DFT results

Fe$_2$W (P6$_3$/mmc) by r2SCAN → formation enthalpy 0.1 eV/atom
OsSc$_3$C$_4$ (Immm) by r2SCAN → formation enthalpy -0.6 eV/atom
Ca6MoO8 (Fm-3m) by r2SCAN+rVV10 → formation enthalpy -3.0 eV/atom
Ga$_2$ZnAu$_2$ (P$\bar{3}$m1) by r2SCAN → formation enthalpy -0.2 eV/atom
P$_2$TeSe$_2$ (C2/m) by r2SCAN+rVV10 → formation enthalpy 0.0 eV/atom
Ga$_2$CuAgSe$_4$ (I$\bar{4}$) by HSE06 → formation enthalpy -0.6 eV/atom
palladium selenite (P2$_1$/m) by vdW-DF3-opt2 → formation enthalpy -0.7 eV/atom
LiSi$_2$N$_3$ (Cmc2$_1$) by r2SCAN → formation enthalpy -1.3 eV/atom